formula; symmetry; method; remark; result
Ru2TaNbN4; P3m1; SevenNet-l3i5 (machine-learned potential); doubtful: it relaxed to a cell whose proportions differ from the given one's by over 8%; bulk modulus B0 218 GPa
Zn2Ca2Sb2O; P63/mmc; DFT-PBEsol; doubtful; static dielectric constant 23.8